DFT results

compound & symmetry & case & method & remark & result \\
\hline
AgAuHg2S2 & P-1, #2 & - & r²SCAN & - & mean atomic volume 24.3 Å³ per atom \\
MgZnHfO4 & Cm, #8 & - & WC & - & ΔH_f -2.73 eV atom⁻¹ \\
Ca4Pt4SiGe3 & R3, #146 & - & rev-vdW-DF2 & doubtful: it includes the strain energy of another functional's geometry & enthalpy of mixing ΔH_mix from the P213 end members CaPtSi and CaPtGe -2.518 meV/atom \\
V4SiSb2 & C2/c, #15 & germanium replacing silicon (Ge_{Si}), 1 in 4 & optB88-vdW & - & electronic DOS in a window of about ±0.4 eV centered on the Fermi energy 0.873 states/eV per atom \\
Fe2Co3Ga & P2/m & - & r²SCAN & - & lattice parameter a 4.004 Å; b 2.855 Å; lattice parameter c 6.338 Å; mass density 8.652 g cm⁻³; ⟨d_NN⟩ 2.434 Å; average bond length from Ga to its 8 closest atoms 2.485 Å \\
MgCd3S3Te & Cm & As substituting for Te (next to 3 Cd and 1 Mg), 1 in 4 & PBEsol & - & substitution energy E_sub 1.27 eV \\
rubidium pentafluoroantimonate(III) & Cmcm, #63 & (001) facet, 10.2 Å film & HSE06 & - & calculated bandgap energy 5.28 eV \\
pyrite-type palladium dinitride & - & arsenic replacing palladium (AsPd), 6.25% As & PBEsol & doubtful: a missing or small moment may come from starting with too little spin, or none & calculated electronic gap between occupied and empty levels 0.000 eV \\